Computed values

| Crystal | Functional | Result |
|---|---|---|
| TiAl(101) on a ZnSe(110) substrate, fit 2 | r2SCAN+rVV10 | shortest distance across 2.47 Å; interface dipole 0.195 eV |
| NaCl(100)/AlInN2(100) [wurtzite (11-20)] heterojunction | r2SCAN+rVV10 with HSE06 band edges | valence offset (film less substrate) -3.15 eV; conduction offset (film less substrate) 1.02 eV |
| F-43m YNiBi(110) on F-43m YPtSb(110), fit 3 | r2SCAN+rVV10 | work of separation 1.75 J/m²; shortest distance across 2.69 Å; interface dipole -0.171 eV |
| hexagonal GaN(11-20)/CdCN2(01-12) heterojunction | r2SCAN+rVV10 with HSE06 band edges | valence offset (film less substrate) -0.248 eV; conduction offset (film less substrate) -0.646 eV |